Relaxed structures from a DFT study of an Al vacancy near the interface of pseudomorphic Al0.25Ga0.75N on GaN(0001)

They can include metastable forms and reference structures, such as a clean host or a free molecule. Learned potentials proposed many of the starting structures, and made any amorphous part.

A periodic cell (Al19Ga140N160, charge +3), relaxed in HSE06:
319
Lattice="12.7344 0 0 0 11.0283 0 0 0 25.7721" pbc="T T T"
N 6.261 7.418 0.369
N 9.528 1.846 0.653
N 3.169 1.865 0.662
N 6.352 1.858 0.706
N 12.716 1.853 0.705
N 1.577 4.611 0.709
N 4.772 4.623 0.714
N 7.942 4.606 0.683
N 11.132 4.599 0.705
N 3.134 7.391 0.723
N 9.532 7.364 0.68
N 12.706 7.362 0.655
N 1.56 10.132 0.71
N 4.721 10.143 0.723
N 7.932 10.107 0.711
N 11.113 10.115 0.7
Ga 7.895 6.472 1.221
Ga 3.163 3.687 1.35
Ga 4.717 6.466 1.299
Ga 6.309 9.23 1.299
Ga 1.58 0.943 1.35
Ga 7.945 0.934 1.351
Ga 11.129 0.934 1.352
Ga 4.739 0.952 1.361
Ga -0.001 3.68 1.365
Ga 6.327 3.68 1.383
Ga 9.568 3.668 1.368
Ga 1.556 6.445 1.359
Ga 11.152 6.422 1.369
Ga 3.135 9.222 1.385
Ga 9.528 9.226 1.381
Ga 12.715 9.198 1.352
N 4.767 6.461 3.24
N 7.913 6.462 3.18
N 6.342 9.188 3.239
N 1.578 0.938 3.293
N 4.759 0.937 3.295
N 7.942 0.929 3.286
N 11.121 0.932 3.29
N 3.17 3.692 3.289
N 6.352 3.69 3.298
N 9.531 3.688 3.289
N 12.718 3.689 3.3
N 1.568 6.447 3.295
N 11.12 6.445 3.29
N 3.158 9.209 3.31
N 9.531 9.201 3.296
N 12.713 9.201 3.291
Ga 12.719 1.85 3.948
Ga 1.577 4.608 3.949
Ga 4.756 4.619 3.932
Ga 7.94 4.625 3.917
Ga 3.165 7.368 3.936
Ga 6.345 7.367 3.926
Ga 9.517 7.358 3.918
Ga 4.756 10.122 3.936
Ga 7.93 10.117 3.932
Ga 6.352 1.847 3.951
Ga 9.532 1.845 3.951
Ga 3.167 1.855 3.952
Ga 11.13 4.604 3.952
Ga 12.716 7.369 3.955
Ga 1.567 10.13 3.952
Ga 11.128 10.123 3.95
N 9.535 1.849 5.888
N 12.719 1.848 5.89
N 3.171 1.85 5.892
N 6.356 1.851 5.888
N 1.579 4.606 5.89
N 4.763 4.613 5.874
N 7.946 4.617 5.862
N 11.128 4.605 5.888
N 3.173 7.361 5.878
N 6.355 7.362 5.865
N 9.527 7.358 5.862
N 12.718 7.363 5.892
N 1.575 10.121 5.893
N 4.766 10.119 5.878
N 7.939 10.118 5.873
N 11.126 10.119 5.889
Ga 1.578 0.931 6.539
Ga 4.763 0.929 6.534
Ga 7.944 0.927 6.534
Ga 11.129 0.93 6.538
Ga 3.173 3.69 6.534
Ga 6.356 3.693 6.526
Ga 9.533 3.69 6.53
Ga 12.722 3.686 6.539
Ga 1.579 6.444 6.535
Ga 4.763 6.446 6.532
Ga 7.943 6.445 6.532
Ga 11.123 6.444 6.531
Ga 3.171 9.201 6.531
Ga 6.353 9.199 6.532
Ga 9.532 9.197 6.526
Ga 12.719 9.202 6.54
N 1.583 0.928 8.485
N 4.768 0.926 8.481
N 7.95 0.924 8.481
N 11.133 0.927 8.485
N 3.178 3.686 8.482
N 6.36 3.687 8.477
N 9.539 3.686 8.478
N 12.725 3.685 8.487
N 1.584 6.442 8.482
N 4.769 6.442 8.478
N 7.949 6.441 8.477
N 11.13 6.442 8.479
N 3.176 9.198 8.481
N 6.359 9.196 8.478
N 9.54 9.196 8.477
N 12.724 9.199 8.485
Ga 3.177 1.847 9.121
Ga 6.359 1.846 9.121
Ga 9.541 1.847 9.121
Ga 12.726 1.844 9.127
Ga 1.586 4.604 9.124
Ga 4.768 4.605 9.124
Ga 7.951 4.604 9.125
Ga 11.131 4.604 9.124
Ga 3.176 7.359 9.123
Ga 6.359 7.36 9.124
Ga 9.541 7.359 9.125
Ga 12.725 7.359 9.121
Ga 1.583 10.118 9.124
Ga 4.769 10.117 9.123
Ga 7.949 10.116 9.124
Ga 11.133 10.117 9.124
N 3.181 1.843 11.074
N 6.364 1.842 11.078
N 9.547 1.844 11.074
N 12.731 1.84 11.081
N 1.592 4.601 11.079
N 4.772 4.602 11.08
N 7.958 4.603 11.081
N 11.136 4.602 11.081
N 3.182 7.354 11.079
N 6.365 7.357 11.076
N 9.546 7.354 11.081
N 12.73 7.356 11.075
N 1.587 10.115 11.079
N 4.776 10.115 11.079
N 7.953 10.114 11.08
N 11.14 10.114 11.08
Ga 1.592 0.925 11.715
Ga 4.771 0.925 11.714
Ga 7.957 0.925 11.713
Ga 11.137 0.925 11.713
Ga 3.181 3.678 11.714
Ga 6.365 3.681 11.706
Ga 9.547 3.679 11.716
Ga 12.732 3.681 11.702
Ga 1.588 6.439 11.713
Ga 4.775 6.439 11.717
Ga 7.954 6.439 11.719
Ga 11.141 6.439 11.716
Ga 3.181 9.195 11.702
Ga 6.364 9.192 11.717
Ga 9.547 9.194 11.705
Ga 12.732 9.193 11.713
N 1.625 0.939 13.681
N 4.747 0.939 13.68
N 7.989 0.938 13.679
N 11.114 0.938 13.68
N 3.186 3.643 13.68
N 9.551 3.643 13.686
N 0.004 3.678 13.656
N 6.37 3.677 13.662
N 1.565 6.452 13.679
N 4.809 6.453 13.685
N 7.931 6.451 13.69
N 11.174 6.454 13.685
N 0.003 9.158 13.68
N 3.185 9.193 13.655
N 6.368 9.156 13.685
N 9.552 9.19 13.661
Ga 0.004 1.841 14.284
Al 3.187 1.84 14.276
Ga 6.368 1.839 14.287
Al 9.553 1.836 14.272
Ga 1.595 4.597 14.286
Ga 4.777 4.595 14.284
Ga 7.959 4.594 14.291
Ga 11.149 4.594 14.282
Al 0.007 7.355 14.271
Ga 3.185 7.358 14.284
Al 6.37 7.353 14.28
Ga 9.554 7.356 14.29
Ga 1.597 10.111 14.287
Ga 4.773 10.111 14.285
Ga 7.962 10.111 14.283
Ga 11.146 10.111 14.284
N 3.192 1.839 16.182
N 9.556 1.831 16.178
N 6.377 7.35 16.195
N 0.014 7.352 16.177
N 0.008 1.872 16.252
N 6.372 1.868 16.259
N 1.573 4.579 16.256
N 4.811 4.576 16.253
N 7.935 4.575 16.274
N 11.184 4.574 16.251
N 3.191 7.39 16.253
N 9.558 7.385 16.273
N 1.631 10.092 16.257
N 4.748 10.092 16.254
N 7.994 10.093 16.252
N 11.121 10.091 16.253
Ga 1.607 0.923 16.841
Ga 4.771 0.919 16.846
Ga 7.97 0.92 16.843
Ga 11.147 0.921 16.837
Al 0.014 3.673 16.835
Ga 3.191 3.667 16.846
Al 6.363 3.669 16.835
Ga 9.569 3.658 16.826
Ga 1.598 6.437 16.843
Ga 4.779 6.432 16.831
Ga 7.961 6.434 16.839
Ga 11.171 6.431 16.826
Ga 0.01 9.183 16.838
Al 3.19 9.19 16.846
Ga 6.37 9.193 16.83
Al 9.557 9.2 16.831
N 0.019 3.674 18.74
N 6.36 3.664 18.749
N 9.556 9.204 18.745
N 1.638 0.939 18.813
N 4.748 0.927 18.825
N 7.996 0.925 18.823
N 11.125 0.934 18.81
N 3.203 3.641 18.824
N 9.574 3.618 18.806
N 4.81 6.447 18.806
N 11.208 6.443 18.805
N 1.583 6.451 18.819
N 0.012 9.15 18.811
N 3.197 9.185 18.757
N 6.371 9.159 18.806
N 7.945 6.443 18.878
Ga 7.967 4.527 19.332
Al 6.342 7.369 19.343
Ga 9.617 7.381 19.329
Ga 0.016 1.844 19.395
Al 3.194 1.839 19.409
Ga 6.368 1.828 19.403
Al 9.563 1.815 19.398
Ga 1.602 4.59 19.402
Ga 4.786 4.601 19.414
Ga 11.172 4.58 19.386
Al 0.032 7.353 19.398
Ga 3.199 7.358 19.415
Ga 1.608 10.11 19.398
Ga 4.776 10.101 19.416
Ga 7.959 10.097 19.41
Ga 11.158 10.11 19.393
N 3.204 1.846 21.312
N 9.549 1.813 21.303
N 0.031 7.349 21.302
N 6.383 7.348 21.271
N 0.01 1.875 21.365
N 6.375 1.87 21.379
N 7.949 4.545 21.367
N 1.581 4.577 21.374
N 4.835 4.615 21.413
N 11.189 4.566 21.365
N 3.231 7.386 21.407
N 9.594 7.386 21.364
N 1.634 10.096 21.368
N 4.771 10.066 21.409
N 7.969 10.054 21.41
N 11.114 10.081 21.367
Ga 7.992 6.417 21.458
Ga 11.155 0.916 21.946
Ga 9.586 3.639 21.935
Ga 11.197 6.418 21.934
Al 9.559 9.192 21.948
Ga 1.61 0.931 21.962
Ga 4.774 0.912 21.965
Ga 7.961 0.9 21.965
Al 0.025 3.671 21.962
Ga 3.204 3.68 21.972
Al 6.37 3.666 21.954
Ga 1.62 6.433 21.963
Ga 4.841 6.474 22.009
Ga 6.361 9.12 22.008
Ga 0.015 9.184 21.956
Al 3.181 9.197 21.976
N 4.739 0.902 23.929
N 7.964 0.858 23.937
N 11.124 0.938 23.911
N 1.635 0.972 23.924
N 9.578 3.595 23.907
N 0.021 3.69 23.861
N 3.25 3.696 23.937
N 6.37 3.668 23.857
N 11.222 6.431 23.906
N 1.622 6.46 23.927
N 3.136 9.219 23.867
N 9.539 9.183 23.851
N 12.728 9.15 23.923
N 4.999 6.686 24.071
N 6.254 8.88 24.07
Ga 6.337 1.771 24.544
Al 9.561 1.756 24.539
Ga 0.014 1.861 24.533
Al 3.195 1.864 24.544
Ga 1.615 4.603 24.54
Ga 11.179 4.57 24.547
Al 0.077 7.358 24.539
Ga 1.573 10.147 24.539
Ga 11.174 10.146 24.534
Ga 7.97 4.209 24.635
Ga 4.842 4.654 24.571
Ga 3.189 7.433 24.571
N 6.222 7.44 24.599
Ga 9.894 7.53 24.631
Ga 7.931 10.011 24.569
Ga 4.696 10.08 24.572

A periodic cell (Al19Ga140N160, charge +2, net moment 1 μB), relaxed in HSE06:
319
Lattice="12.7344 0 0 0 11.0283 0 0 0 25.7721" pbc="T T T"
N 6.543 7.46 0.322
N 4.79 4.622 0.634
N 3.221 7.353 0.632
N 0.019 1.847 0.702
N 3.203 1.839 0.652
N 6.376 1.861 0.704
N 9.565 1.866 0.659
N 1.599 4.596 0.687
N 7.96 4.62 0.714
N 11.156 4.609 0.708
N 0.027 7.363 0.654
N 9.607 7.392 0.719
N 1.624 10.106 0.696
N 4.799 10.108 0.71
N 11.174 10.131 0.708
N 8.016 10.152 0.718
Ga 1.611 0.924 1.333
Ga 4.782 0.939 1.339
Ga 11.157 0.943 1.341
Ga 0.012 3.679 1.348
Ga 3.185 3.674 1.312
Ga 6.364 3.694 1.34
Ga 9.572 3.686 1.344
Ga 1.605 6.433 1.313
Ga 4.76 6.423 1.258
Ga 8.042 6.448 1.302
Ga 0.026 9.194 1.339
Ga 3.199 9.184 1.337
Ga 6.418 9.262 1.302
Ga 7.986 0.97 1.35
Ga 11.194 6.442 1.35
Ga 9.601 9.225 1.379
N 4.824 6.461 3.199
N 7.967 6.46 3.236
N 6.393 9.187 3.235
N 1.611 0.928 3.28
N 4.791 0.926 3.279
N 7.973 0.938 3.289
N 11.153 0.935 3.288
N 0.015 3.687 3.291
N 3.205 3.688 3.261
N 6.376 3.691 3.276
N 9.561 3.691 3.286
N 1.618 6.444 3.262
N 11.165 6.445 3.29
N 0.019 9.199 3.285
N 3.203 9.193 3.274
N 9.574 9.208 3.306
Ga 0.017 1.848 3.934
Ga 3.198 1.85 3.929
Ga 6.378 1.851 3.933
Ga 9.567 1.853 3.944
Ga 1.61 4.605 3.922
Ga 4.791 4.612 3.909
Ga 7.97 4.612 3.918
Ga 11.159 4.605 3.938
Ga 0.026 7.363 3.935
Ga 3.208 7.36 3.909
Ga 6.391 7.368 3.922
Ga 9.573 7.366 3.93
Ga 1.61 10.119 3.93
Ga 4.793 10.114 3.916
Ga 7.979 10.125 3.93
Ga 11.17 10.127 3.943
N 0.012 1.845 5.881
N 3.196 1.848 5.875
N 9.56 1.848 5.886
N 6.376 1.85 5.877
N 1.605 4.603 5.871
N 4.785 4.612 5.857
N 7.967 4.61 5.865
N 11.153 4.603 5.883
N 0.016 7.359 5.88
N 3.203 7.355 5.857
N 6.379 7.361 5.861
N 9.559 7.359 5.874
N 1.607 10.116 5.877
N 4.792 10.114 5.863
N 7.966 10.117 5.873
N 11.156 10.118 5.887
Ga 1.604 0.926 6.525
Ga 4.785 0.925 6.52
Ga 7.967 0.928 6.526
Ga 11.154 0.929 6.532
Ga 0.012 3.683 6.526
Ga 3.195 3.687 6.518
Ga 6.375 3.689 6.518
Ga 9.558 3.687 6.526
Ga 1.608 6.439 6.52
Ga 4.788 6.442 6.522
Ga 7.969 6.442 6.525
Ga 11.155 6.441 6.525
Ga 0.014 9.198 6.528
Ga 3.198 9.195 6.517
Ga 6.378 9.198 6.524
Ga 9.561 9.199 6.525
N 1.597 0.923 8.475
N 4.78 0.921 8.47
N 7.962 0.923 8.475
N 11.147 0.924 8.48
N 0.005 3.681 8.478
N 3.19 3.682 8.469
N 6.37 3.682 8.471
N 9.552 3.683 8.475
N 1.6 6.438 8.47
N 4.781 6.438 8.47
N 7.962 6.439 8.473
N 11.146 6.439 8.475
N 0.006 9.195 8.477
N 3.19 9.193 8.47
N 6.372 9.193 8.472
N 9.554 9.195 8.477
Ga 0.005 1.841 9.12
Ga 3.189 1.842 9.114
Ga 6.37 1.841 9.116
Ga 9.553 1.843 9.118
Ga 1.599 4.6 9.117
Ga 4.778 4.6 9.118
Ga 7.962 4.601 9.12
Ga 11.145 4.6 9.118
Ga 0.005 7.356 9.116
Ga 3.189 7.355 9.118
Ga 6.371 7.356 9.118
Ga 9.555 7.356 9.12
Ga 1.597 10.113 9.117
Ga 4.781 10.113 9.117
Ga 7.961 10.114 9.12
Ga 11.148 10.114 9.12
N 3.183 1.838 11.067
N 6.365 1.837 11.073
N 9.547 1.839 11.071
N 12.732 1.836 11.076
N 1.593 4.597 11.073
N 4.771 4.597 11.074
N 7.958 4.598 11.075
N 11.137 4.597 11.075
N 3.182 7.35 11.073
N 6.365 7.353 11.07
N 9.547 7.35 11.075
N 12.732 7.352 11.069
N 1.589 10.11 11.073
N 4.776 10.111 11.073
N 7.954 10.111 11.076
N 11.142 10.111 11.076
Ga 1.592 0.92 11.713
Ga 4.771 0.92 11.714
Ga 7.957 0.92 11.716
Ga 11.137 0.92 11.715
Ga 3.181 3.673 11.713
Ga 6.364 3.676 11.704
Ga 9.547 3.674 11.716
Ga 12.731 3.677 11.702
Ga 1.587 6.434 11.713
Ga 4.774 6.434 11.715
Ga 7.954 6.435 11.716
Ga 11.141 6.435 11.714
Ga 3.182 9.19 11.703
Ga 6.364 9.188 11.716
Ga 9.547 9.19 11.705
Ga 12.732 9.188 11.714
N 1.613 0.932 13.677
N 4.738 0.932 13.68
N 7.979 0.932 13.682
N 11.101 0.933 13.68
N 3.175 3.637 13.678
N 9.539 3.639 13.68
N 6.359 3.672 13.657
N 12.723 3.673 13.654
N 1.552 6.447 13.677
N 4.796 6.446 13.68
N 7.919 6.447 13.681
N 11.161 6.448 13.679
N 3.176 9.187 13.654
N 6.359 9.151 13.681
N 9.54 9.187 13.657
N 12.725 9.153 13.679
Al 3.175 1.832 14.277
Ga 6.358 1.836 14.295
Al 9.54 1.835 14.28
Ga 12.725 1.835 14.287
Ga 1.58 4.59 14.287
Ga 4.767 4.589 14.29
Ga 7.947 4.591 14.294
Ga 11.132 4.591 14.291
Al 6.357 7.348 14.28
Al 12.722 7.348 14.276
Ga 3.173 7.35 14.289
Ga 9.539 7.351 14.294
Ga 1.585 10.104 14.289
Ga 4.766 10.104 14.293
Ga 7.95 10.104 14.295
Ga 11.13 10.105 14.292
N 3.172 1.826 16.179
N 9.532 1.833 16.185
N 6.35 7.345 16.184
N 12.714 7.345 16.179
N 6.354 1.866 16.264
N 12.719 1.865 16.251
N 1.545 4.569 16.251
N 4.791 4.568 16.256
N 7.911 4.574 16.262
N 11.153 4.572 16.256
N 3.166 7.38 16.255
N 9.53 7.382 16.262
N 1.61 10.082 16.254
N 4.734 10.082 16.26
N 7.972 10.084 16.264
N 11.094 10.085 16.258
Ga 1.583 0.914 16.844
Ga 11.119 0.918 16.848
Ga 3.166 3.656 16.843
Al 12.715 3.668 16.84
Ga 1.565 6.428 16.842
Ga 4.762 6.427 16.842
Ga 11.128 6.431 16.85
Al 3.171 9.182 16.848
Ga 12.719 9.176 16.845
Ga 4.755 0.911 16.852
Ga 7.951 0.914 16.857
Al 6.352 3.67 16.852
Ga 9.531 3.663 16.854
Ga 7.932 6.432 16.856
Ga 6.353 9.171 16.856
Al 9.534 9.184 16.854
N 12.706 3.666 18.739
N 1.605 0.924 18.81
N 4.731 0.916 18.826
N 7.971 0.922 18.832
N 11.087 0.933 18.815
N 3.161 3.619 18.812
N 9.518 3.636 18.828
N 6.349 3.67 18.761
N 1.531 6.439 18.81
N 4.776 6.434 18.812
N 7.892 6.449 18.837
N 11.14 6.446 18.822
N 6.35 9.129 18.837
N 12.716 9.145 18.812
N 3.174 9.178 18.756
N 9.528 9.181 18.763
Al 3.166 1.817 19.404
Ga 6.348 1.836 19.412
Al 9.53 1.833 19.414
Ga 12.717 1.835 19.401
Ga 1.559 4.575 19.393
Ga 4.75 4.577 19.399
Ga 7.928 4.595 19.423
Ga 11.125 4.583 19.405
Ga 3.154 7.341 19.396
Al 6.319 7.327 19.414
Al 12.706 7.344 19.4
Ga 9.52 7.352 19.419
Ga 1.581 10.094 19.402
Ga 4.761 10.086 19.42
Ga 7.943 10.091 19.422
Ga 11.122 10.102 19.403
N 3.175 1.8 21.301
N 9.523 1.843 21.316
N 6.269 7.3 21.347
N 12.692 7.344 21.297
N 6.349 1.874 21.386
N 12.721 1.861 21.367
N 1.528 4.553 21.358
N 4.764 4.551 21.374
N 7.891 4.614 21.424
N 11.144 4.571 21.375
N 3.14 7.363 21.372
N 9.494 7.385 21.415
N 4.762 10.049 21.421
N 1.62 10.069 21.372
N 7.956 10.064 21.419
N 11.096 10.09 21.371
Ga 3.138 3.628 21.948
Ga 1.531 6.41 21.946
Ga 1.582 0.9 21.962
Ga 4.762 0.897 21.97
Ga 7.944 0.92 21.968
Ga 11.12 0.926 21.964
Al 6.334 3.677 21.967
Ga 9.52 3.679 21.973
Al 12.704 3.661 21.961
Ga 4.678 6.377 22.021
Ga 11.116 6.428 21.963
Ga 7.873 6.48 21.979
Ga 6.365 9.101 21.979
Al 3.173 9.162 21.962
Al 9.549 9.197 21.978
Ga 12.722 9.174 21.958
N 1.628 0.905 23.923
N 4.768 0.859 23.937
N 7.972 0.947 23.932
N 11.093 0.968 23.925
N 3.146 3.587 23.906
N 6.312 3.726 23.865
N 9.479 3.706 23.94
N 12.697 3.667 23.857
N 1.516 6.42 23.904
N 11.143 6.46 23.927
N 0.01 9.146 23.92
N 3.223 9.111 23.858
N 9.594 9.229 23.872
N 7.743 6.729 24.092
N 6.518 8.868 24.091
Ga 4.684 4.646 24.447
Ga 3.194 7.244 24.444
Ga 0.004 1.839 24.526
Al 3.186 1.795 24.532
Ga 6.345 1.852 24.535
Al 9.539 1.875 24.539
Ga 1.555 4.563 24.511
Ga 11.127 4.6 24.536
Al 12.729 7.352 24.532
Ga 1.612 10.074 24.523
Ga 11.184 10.146 24.534
Ga 7.868 4.618 24.574
Ga 9.616 7.443 24.57
Ga 4.759 10.026 24.57
Ga 8.066 10.149 24.57
N 6.781 7.598 24.701

A periodic cell (Al19Ga140N160, charge +2, net moment 1 μB), relaxed in HSE06:
319
Lattice="12.7344 0 0 0 11.0283 0 0 0 25.7721" pbc="T T T"
N 6.223 7.159 0.422
N 3.156 1.821 0.669
N 6.35 1.818 0.699
N 9.538 1.829 0.662
N 12.716 1.836 0.709
N 4.738 4.533 0.746
N 1.567 4.588 0.723
N 7.937 4.55 0.72
N 11.125 4.588 0.716
N 9.509 7.339 0.679
N 12.699 7.346 0.661
N 1.568 10.101 0.71
N 4.731 10.098 0.686
N 7.942 10.084 0.685
N 11.118 10.098 0.699
N 3.131 7.351 0.753
Ga 6.32 9.172 1.21
Ga 1.573 0.909 1.347
Ga 4.744 0.904 1.337
Ga 7.944 0.904 1.334
Ga 11.128 0.914 1.347
Ga 7.902 6.402 1.271
Ga 12.716 9.181 1.346
Ga 3.135 3.631 1.368
Ga 6.319 3.629 1.393
Ga 9.561 3.642 1.371
Ga 12.721 3.662 1.366
Ga 1.542 6.424 1.365
Ga 4.668 6.364 1.361
Ga 11.138 6.412 1.364
Ga 3.153 9.194 1.369
Ga 9.521 9.209 1.363
N 7.919 6.424 3.218
N 6.342 9.138 3.192
N 1.571 0.908 3.296
N 4.756 0.902 3.286
N 7.94 0.9 3.28
N 11.12 0.908 3.291
N 3.156 3.655 3.309
N 6.346 3.656 3.314
N 9.53 3.661 3.3
N 12.71 3.665 3.306
N 1.559 6.42 3.305
N 4.749 6.412 3.285
N 11.115 6.423 3.292
N 3.158 9.179 3.305
N 9.531 9.174 3.288
N 12.711 9.177 3.292
Ga 3.164 1.816 3.95
Ga 6.348 1.811 3.944
Ga 9.528 1.816 3.946
Ga 12.715 1.825 3.946
Ga 7.937 4.587 3.929
Ga 3.154 7.342 3.943
Ga 6.339 7.335 3.92
Ga 9.516 7.337 3.922
Ga 1.568 10.101 3.945
Ga 4.764 10.084 3.91
Ga 7.922 10.081 3.904
Ga 11.124 10.099 3.941
Ga 1.568 4.581 3.954
Ga 4.747 4.573 3.951
Ga 11.123 4.582 3.951
Ga 12.709 7.346 3.952
N 3.17 1.825 5.893
N 6.353 1.826 5.887
N 9.532 1.827 5.888
N 12.717 1.829 5.891
N 1.575 4.585 5.897
N 4.759 4.585 5.891
N 7.942 4.592 5.874
N 11.125 4.587 5.892
N 3.167 7.341 5.886
N 6.351 7.341 5.865
N 9.526 7.339 5.868
N 12.713 7.344 5.894
N 1.574 10.1 5.891
N 4.768 10.094 5.864
N 7.934 10.093 5.858
N 11.123 10.099 5.886
Ga 1.575 0.909 6.535
Ga 4.762 0.903 6.526
Ga 7.942 0.902 6.525
Ga 11.126 0.91 6.533
Ga 3.167 3.664 6.536
Ga 6.353 3.666 6.529
Ga 9.532 3.668 6.529
Ga 12.717 3.667 6.539
Ga 1.574 6.425 6.535
Ga 4.759 6.424 6.528
Ga 7.94 6.425 6.528
Ga 11.12 6.426 6.531
Ga 3.172 9.182 6.524
Ga 6.351 9.178 6.523
Ga 9.528 9.18 6.519
Ga 12.717 9.183 6.535
N 1.581 0.915 8.483
N 4.766 0.912 8.477
N 7.949 0.91 8.475
N 11.132 0.914 8.482
N 3.174 3.672 8.484
N 6.359 3.672 8.48
N 9.538 3.673 8.479
N 12.722 3.672 8.488
N 1.581 6.43 8.483
N 4.767 6.429 8.477
N 7.947 6.429 8.476
N 11.128 6.43 8.48
N 3.175 9.187 8.478
N 6.357 9.184 8.473
N 9.538 9.184 8.473
N 12.723 9.187 8.483
Ga 3.176 1.833 9.118
Ga 6.358 1.831 9.117
Ga 9.539 1.834 9.117
Ga 12.724 1.833 9.124
Ga 1.584 4.592 9.123
Ga 4.766 4.592 9.121
Ga 7.95 4.593 9.122
Ga 11.129 4.593 9.123
Ga 3.175 7.348 9.12
Ga 6.357 7.348 9.119
Ga 9.539 7.348 9.121
Ga 12.723 7.349 9.12
Ga 1.582 10.106 9.12
Ga 4.768 10.105 9.12
Ga 7.948 10.104 9.119
Ga 11.131 10.105 9.119
N 3.181 1.839 11.071
N 6.364 1.838 11.073
N 9.546 1.841 11.07
N 12.731 1.837 11.078
N 1.591 4.598 11.077
N 4.771 4.599 11.076
N 7.957 4.6 11.077
N 11.136 4.599 11.079
N 3.182 7.351 11.075
N 6.365 7.354 11.072
N 9.546 7.351 11.077
N 12.73 7.353 11.072
N 1.587 10.112 11.075
N 4.776 10.111 11.075
N 7.953 10.111 11.075
N 11.14 10.111 11.075
Ga 1.592 0.922 11.713
Ga 4.771 0.922 11.711
Ga 7.957 0.923 11.71
Ga 11.137 0.922 11.71
Ga 3.181 3.676 11.712
Ga 6.364 3.678 11.702
Ga 9.546 3.676 11.714
Ga 12.732 3.678 11.702
Ga 1.588 6.436 11.712
Ga 4.775 6.437 11.714
Ga 7.954 6.437 11.716
Ga 11.141 6.437 11.715
Ga 3.181 9.192 11.7
Ga 6.364 9.189 11.714
Ga 9.547 9.192 11.702
Ga 12.732 9.19 11.711
N 3.186 9.197 13.65
N 1.626 0.944 13.675
N 4.748 0.944 13.674
N 7.991 0.945 13.673
N 11.116 0.944 13.673
N 3.187 3.65 13.675
N 0.005 3.684 13.653
N 6.371 3.685 13.655
N 9.552 3.651 13.68
N 1.566 6.457 13.675
N 4.81 6.459 13.679
N 7.932 6.458 13.683
N 11.176 6.459 13.681
N 0.005 9.163 13.674
N 6.369 9.162 13.678
N 9.554 9.196 13.655
Ga 0.005 1.847 14.284
Al 3.187 1.848 14.273
Ga 6.37 1.847 14.283
Al 9.555 1.845 14.269
Ga 1.596 4.603 14.288
Ga 4.779 4.602 14.285
Ga 7.96 4.603 14.291
Ga 11.15 4.601 14.283
Al 0.008 7.361 14.272
Ga 3.187 7.363 14.285
Al 6.371 7.36 14.278
Ga 9.555 7.361 14.29
Ga 1.598 10.117 14.286
Ga 4.774 10.117 14.284
Ga 7.963 10.118 14.281
Ga 11.148 10.117 14.281
N 9.561 1.85 16.169
N 0.011 1.886 16.247
N 3.191 1.855 16.174
N 6.374 1.887 16.246
N 4.812 4.591 16.25
N 11.186 4.589 16.248
N 0.017 7.365 16.175
N 3.195 7.4 16.247
N 6.379 7.364 16.187
N 1.634 10.104 16.249
N 4.75 10.105 16.246
N 7.999 10.108 16.243
N 11.127 10.105 16.244
N 1.574 4.593 16.253
N 7.936 4.593 16.268
N 9.56 7.397 16.265
Ga 1.61 0.935 16.841
Ga 4.774 0.937 16.838
Ga 7.974 0.94 16.835
Ga 11.149 0.937 16.837
Al 0.016 3.688 16.838
Ga 3.194 3.683 16.849
Al 6.366 3.686 16.838
Ga 9.568 3.676 16.83
Ga 4.785 6.448 16.839
Ga 11.173 6.447 16.831
Ga 1.603 6.451 16.85
Ga 7.96 6.452 16.847
Ga 0.014 9.196 16.841
Al 3.192 9.2 16.843
Ga 6.374 9.206 16.831
Al 9.564 9.213 16.825
N 0.019 3.695 18.739
N 6.364 3.691 18.746
N 3.196 9.194 18.745
N 9.572 9.222 18.726
N 1.64 0.954 18.806
N 4.75 0.958 18.8
N 8.004 0.962 18.799
N 11.127 0.958 18.803
N 3.203 3.664 18.82
N 9.573 3.652 18.803
N 1.59 6.471 18.823
N 4.819 6.468 18.809
N 11.211 6.465 18.806
N 0.018 9.169 18.808
N 6.378 9.186 18.794
N 7.943 6.473 18.871
Ga 7.965 4.562 19.348
Ga 9.616 7.404 19.337
Al 9.567 1.848 19.395
Ga 0.02 1.863 19.398
Al 3.196 1.859 19.403
Ga 6.372 1.85 19.4
Ga 1.602 4.61 19.41
Ga 4.789 4.622 19.426
Ga 11.173 4.604 19.395
Al 0.037 7.373 19.405
Ga 3.211 7.374 19.432
Al 6.344 7.405 19.37
Ga 1.618 10.123 19.403
Ga 4.772 10.131 19.399
Ga 7.979 10.133 19.39
Ga 11.164 10.131 19.394
N 3.194 1.87 21.296
N 9.566 1.865 21.293
N 0.04 7.369 21.307
N 6.38 7.407 21.296
N 4.744 10.116 21.345
N 8.025 10.119 21.338
N 0.017 1.898 21.364
N 6.378 1.894 21.364
N 1.575 4.6 21.377
N 4.83 4.629 21.418
N 7.94 4.587 21.378
N 11.19 4.597 21.369
N 3.253 7.39 21.427
N 9.597 7.415 21.364
N 1.645 10.105 21.369
N 11.135 10.11 21.361
Ga 7.979 6.468 21.497
Ga 11.156 0.946 21.946
Ga 11.198 6.448 21.944
Al 9.568 9.233 21.94
Ga 1.615 0.942 21.96
Ga 4.769 0.937 21.962
Ga 7.98 0.941 21.962
Al 0.021 3.693 21.968
Ga 3.193 3.69 21.973
Al 6.364 3.681 21.963
Ga 9.579 3.681 21.951
Ga 1.631 6.453 21.981
Ga 0.025 9.205 21.962
Al 3.209 9.211 21.977
Ga 6.385 9.258 22.009
Ga 4.874 6.481 22.054
N 9.568 9.231 23.84
N 1.621 0.955 23.921
N 4.702 0.987 23.915
N 8.025 0.994 23.919
N 11.126 0.971 23.911
N 0.001 3.704 23.868
N 3.177 3.664 23.935
N 6.344 3.66 23.861
N 9.556 3.676 23.923
N 1.629 6.472 23.945
N 11.216 6.466 23.915
N 0.009 9.163 23.927
N 3.188 9.203 23.871
N 6.369 9.378 23.863
N 4.979 6.485 24.175
Ga 6.345 1.775 24.518
Al 9.575 1.831 24.541
Ga 0.014 1.866 24.532
Al 3.165 1.854 24.544
Ga 1.592 4.612 24.549
Al 0.077 7.372 24.542
Ga 1.609 10.128 24.533
Ga 4.787 10.129 24.496
Ga 7.933 10.129 24.502
Ga 11.182 10.168 24.525
Ga 7.914 4.284 24.64
Ga 4.768 4.531 24.594
Ga 11.163 4.605 24.552
Ga 3.225 7.419 24.603
Ga 9.87 7.572 24.627
N 6.235 6.768 24.821
